compound & system & functional & remark & ⁷³Ge Fermi contact hyperfine interaction [MHz] & ⁷³Ge anisotropic hf coupling A_aniso (A∥ = A_iso + 2A_aniso) [MHz] \\
\hline
tetragonal GeO₂ & Au at the Ge position, charge -1, spin 1, about D2h symmetry, nucleus: Ge with 6 O at 1.81 to 1.92 Å, 3.47 Å from the atom with the most spin, mean of 4 alike & DD-PBE0 on HSE06 geometries & the isotropic part lacks core polarization & -3.20 & -0.20 \\
Ge-I & interstitial Ti atom, at the measured lattice, charge +1, spin 3/2, about Td symmetry, nucleus: Ge with 4 Ge at 2.45 Å, 6.19 Å from the atom with the most spin, mean of 12 alike & HSE06 hybrid DFT & the isotropic part lacks core polarization & -1.34 & -0.04 \\
2H-AlN & Ge–Ge defect pair (Ge_Al–Ge_Al), charge -1, spin 1/2, about Cs symmetry, nucleus: Ge with 4 N at 1.88 to 2.01 Å, part of the defect and with the most spin & r2SCAN on HSE06 geometries & this charge is never the stable one; the isotropic part lacks core polarization & -611 & -9.10 \\
zinc-blende Si₀.₅Ge₀.₅ & Zn at the Si position, an ordered alloy, charge 0, spin 1, about C3v symmetry, nucleus: Ge with 1 Zn at 2.37 Å and 3 Si at 2.39 Å, 3.99 Å from the atom with the most spin & r2SCAN on HSE06 geometries & probably depends on the cell's size; rough, as it's sensitive to the k-mesh; the isotropic part lacks core polarization & 1.69 & 0.34 \\